Crystal	Symmetry	Case	Functional	Remark	Result
Pb<sub>2</sub>BiTaO<sub>6</sub>	C2/m, no. 12	-1% biaxial strain in the (100) plane	GGA-PBEsol	-	volume 15 Å³ per atom
TiCu<sub>2</sub>Zn	P4/mmm, no. 123	-	BEEF-vdW	doubtful: it relaxed to a cell whose proportions differ from the given one's by over 8%	theoretical band gap 0.0 eV
Y<sub>2</sub>HfIr<sub>3</sub>	P4/mmm, no. 123	-	LAK	-	density of states within about 0.2 eV of the Fermi level 0.362 states/eV per atom
Ca<sub>2</sub>CN<sub>2</sub>H<sub>2</sub>	P-3m1, no. 164	-	r²SCAN	-	hole mass (harmonic mean over directions) 1.417 m_e; shear modulus (Hill average) 18.10 GPa; Young's modulus (Hill average) 49.28 GPa; elastic constant C11 95.73 GPa; elastic constant C12 30.70 GPa
Cs<sub>2</sub>RbMnO<sub>4</sub>	Imm2, no. 44	spins parallel	GGA-PBEsol	-	volume 22 Å³ per atom
MnFe<sub>15</sub>	Pm-3m, no. 221	-	MEAM (force field)	-	volume 12 Å³ per atom
CoRu<sub>2</sub>Cu	P4/mmm, no. 123	-	GGA-PBEsol	-	lattice constant a 2.570 Å; lattice constant c 7.346 Å; density 11.11 g/cm³; mean distance to the nearest neighbour 2.538 Å
V3NiN	Pm-3m	on the lattice of V3PtN	PBEsol+DMFT	-	largest lasting moment of a d shell in the paramagnet 0.408 μB; largest instantaneous moment of a d shell 1.918 μB; mass enhancement of the quasiparticles 1.637
HfZr<sub>7</sub>	Immm, no. 71	-1.2% biaxial strain in the (100) plane	r²SCAN	-	theoretical band gap 0.0 eV
PF<sub>3</sub>	P6<sub>3</sub>, no. 173	at 4 GPa	MVS	doubtful	hole mass (harmonic mean over directions) 6.665 m_e
LaGaH<sub>4</sub>F<sub>2</sub>	I4/mmm, no. 139	-	EV93	doubtful	hole mass (harmonic mean over directions) 0.613 m_e
Ni3Mo2Al	P4/mmm	-	GGA-PBEsol	-	elastic constant C33 296.1 GPa; elastic constant C44 159.9 GPa; Poisson's ratio (Hill average) 0.297; longitudinal speed of sound in a polycrystal 6.494 km/s; transverse speed of sound in a polycrystal 3.490 km/s; elastic Debye temperature 501.9 K